DFT results

alpha-phase Al2O3 with a clean exposed (0001) plane, ordered monolayer of the thiol C2H6S (R-SH → RS* + H*, R = ethyl, H* on a surface anion), areal density 5.11 nm⁻², 1-molecule supercell / rev-vdW-DF2 (remark: not checked against measurements) / ΔE_rxn per molecule (vs uncoated surface + gas, negative if favourable) -1.55 eV / area-normalized reaction energy with respect to the uncoated substrate and the vapor (negative values favorable) -7.9 eV/nm²
TiO2 (anatase, (101) surface, no adsorbates), ordered monolayer of the carboxylic acid C11H5F17O2 (R-COOH → RCOO* + H*, R = 1H,1H,2H,2H-perfluorodecyl, H* on a surface anion), areal density 2.58 nm⁻², 1-molecule supercell / optB88-vdW on rev-vdW-DF2 geometries (remark: not checked against measurements) / ΔE_rxn per molecule (vs uncoated surface + gas, negative if favourable) -2.61 eV